DFT results

r2SCAN predicts that Ca6N3Br2Cl [P-3m1] has a r2SCAN gap without the coupling of 2.77 eV.